{"formula": "tetragonal scheelite BiVO4", "sg": "I41/a", "case": "Ge substituting for Bi, 1 in 4", "xc": "HSE06", "theoretical maximum gap around the Fermi energy [eV]": 1.512, "theoretical energy gap between occupied and unoccupied states [eV]": 1.512, "M_tot per cell [μB]": 1, "maximum atom-resolved spin moment [μB]": 0.149}
{"formula": "Mg₂ZnO₃", "sg": "I4/mmm", "case": "substitutional N impurity at the O site (NO) (next to 2 Mg and 4 Zn), under +0.75% of biaxial strain in the (001) plane, 16.7% N", "xc": "HSE06", "theoretical maximum gap around the Fermi energy [eV]": 3.058, "theoretical energy gap between occupied and unoccupied states [eV]": 0.000}
{"formula": "Al₂O₃ (aluminium oxide)", "sg": "R3m", "case": "substitutional Ge impurity at the Al site (GeAl) (5-fold site), 1 in 14", "xc": "LDA", "theoretical maximum gap around the Fermi energy [eV]": 2.523, "theoretical energy gap between occupied and unoccupied states [eV]": 0.000, "measured": "undoped Al2O3 (phase not stated): band gap = 9.1 eV (single crystal, from linear temperature dependence to 0 K, VUV reflectance)"}
{"formula": "ordered Sn₀.₂Ge₀.₈Se₀.₂Te₀.₈", "sg": "Cm", "case": "neutral Sn antisite on the Ge site (SnGe) (site 1 of 4), 30-atom cell", "xc": "HSE06", "theoretical maximum gap around the Fermi energy [eV]": 0.794, "theoretical energy gap between occupied and unoccupied states [eV]": 0.794}